Simulation summary

Compound; Space group; Case; Theory; Formation energy [eV per atom]
TaW3S8; Cm, monoclinic; nanosheet, 1 layer; PBE+D3(BJ); -0.91